At the DFT-LDA level, the (110) tetragonal CdCoGeNi surface in P4mm (4.0 Å film) shows a WF of 4.64 eV.

According to DFT (PBEsol), a 2D sheet of monoclinic HfNbS₄ in P2/m (4 layers) has a WF of 5.47 eV.

According to DFT (PBEsol), the (010) surface of Ca2Ge in Pnma (4.8 Å film) has a WF of 2.16 eV.

According to PBE+rVV10L, the point defect Bi(Zn) in a sheet of ZnIn₂S₄ (zinc indium sulfide) (under +1.2% of biaxial strain in its plane, 1 in 4) (remark: doubtful) has a WF of 3.85 eV.

According to PBE+D3(BJ), a sheet of HfSeTe in P3m1 (2 layers) (remark: doubtful) has a WF of 4.86 eV.

At the DFT (r2SCAN) level, the (110) fluorite-type Al₂Cu surface (16.4 Å film) shows a WF of 4.62 eV.

At the DFT (PBEsol) level, the (010) orthorhombic CN₂Ta₃ surface in Amm2 (13.7 Å film) shows a WF of 4.46 eV.

At the DFT (PBE) level, the (100) surface of Ag3Sb in Pmmn (12.0 Å film) shows a WF of 4.46 eV.

According to DFT (PBEsol), a film, in (010) orientation, of BaSr (about 13 Å thick ({110} on the underlying cubic axes), with K for the outermost Ba) has a WF of 2.37 eV.

At the DFT-LDA level, a film, in (001) orientation, of AuGa (about 13 Å thick, with Zn for the outermost Ga) shows a WF of 4.00 eV.

At the AM05 level, the (110) cubic LiMgSn surface in F4̄3m (4.5 Å film) shows a WF of 3.32 eV.

At the DFT (PBE) level, a film, in (110) orientation, of Li (lithium) (about 7 Å thick, with Ca for the outermost Li) shows a WF of 3.54 eV.

At the DFT (PBE) level, the (010) orthorhombic NiPtSi₂ surface in Pmc2₁ (17.6 Å film) shows a WF of 4.70 eV.

At the DFT (r2SCAN) level, the (100) orthorhombic HfNiSi₂ surface in Pmn2₁ (5.7 Å film) shows a WF of 4.28 eV.

At the PW91 level, the (110) tetragonal InLiO surface in P4/mmm (10.7 Å film) shows a WF of 4.09 eV.

According to DFT-LDA, a film, in (0001) orientation, of In (indium) (about 14 Å thick) has a WF of 4.15 eV.